| formula | symmetry | method | heat of formation [eV/atom] |
|---|---|---|---|
| PrOs$_{4}$B$_{4}$ | P4$_{2}$/n | r2SCAN | -0.42 |
| Ba$_{3}$Sc$_{2}$(PO$_{4}$)$_{4}$ | P2$_{1}$/c | r2SCAN | -3.16 |
| Hf$_{2}$TiIrAu$_{2}$Al$_{3}$ | Amm2 | r2SCAN | -0.77 |
| Ca$_{4}$InGe$_{4}$ | C2/c | r2SCAN | -0.69 |